Calculated properties

ZrTi3S6 (P-31c); r2SCAN meta-GGA; mean atomic volume 19.0 Å³/atom
Ti8C2N (C2/m, monoclinic); r2SCAN meta-GGA; nearest-neighbour bond length d(Ti–C) 2.03 Å; nearest-neighbour bond length d(Ti–N) 2.04 Å